DFT results

Nd2ScSi2 (P4/mbm, tetragonal)
functional: r²SCAN
compression modulus: 79 GPa

Ba3GeO (Pbcm)
functional: r2SCAN+rVV10
compression modulus: 43 GPa

CaYNiGa3 (P-4m2)
functional: GGA-PBEsol
compression modulus: 70 GPa

BaIrSi (Cmce, orthorhombic)
functional: r²SCAN
compression modulus: 78 GPa

Zn2Si3O8 (P4332, cubic)
functional: r²SCAN
compression modulus: 198 GPa

K4Nb9O16 (Fmm2, orthorhombic)
functional: LDA
compression modulus: 152 GPa

MgCdS2 (Pna21, orthorhombic)
functional: r2SCAN+rVV10
compression modulus: 62 GPa

Sc3GeN (Pm-3m, cubic)
functional: r²SCAN
compression modulus: 123 GPa

Mg4CuZn4AlSi10P20 (I-4, tetragonal)
functional: r²SCAN
compression modulus: 88 GPa

UZrN2 (R-3m, rhombohedral)
functional: GGA-PBEsol
compression modulus: 235 GPa

La3NTe3 (Pnma, orthorhombic)
functional: r2SCAN+rVV10
compression modulus: 47 GPa

ZrVSi (I4/mmm, tetragonal)
functional: r²SCAN
compression modulus: 143 GPa

Au4In7Bi (P-43m, cubic)
functional: r²SCAN
compression modulus: 67 GPa

Ti12Tl5C8 (P-6m2, hexagonal)
functional: r²SCAN
compression modulus: 150 GPa

CsTa6Nb12C9O6 (P-31m, trigonal)
functional: r²SCAN
compression modulus: 120 GPa

nickel selenate (Cmcm, orthorhombic)
functional: r2SCAN+U
compression modulus: 83 GPa

RbCa2Cl5 (C2/m, monoclinic)
functional: r2SCAN+rVV10
compression modulus: 10 GPa

MnAu3Sn4 (P-3m1, trigonal)
functional: r²SCAN
compression modulus: 79 GPa

tau-Ni21B6Sb2
functional: r²SCAN
compression modulus: 234 GPa

CaY2O4 (Cmcm, orthorhombic)
functional: GGA-PBEsol
compression modulus: 128 GPa

W2MoGe (P4/nmm, tetragonal)
functional: r²SCAN
compression modulus: 254 GPa

Na2Ca(O2)2 (C2/c, monoclinic)
functional: r²SCAN
compression modulus: 51 GPa

Zr6Nb2C7 (P4332, cubic)
functional: r²SCAN
compression modulus: 218 GPa

CdZn3Be4Se8 (P-42m, tetragonal)
functional: r²SCAN
compression modulus: 70 GPa